Simulation summary

Na2CuAlP2 (Ibam); r²SCAN+rVV10; bulk modulus 55 GPa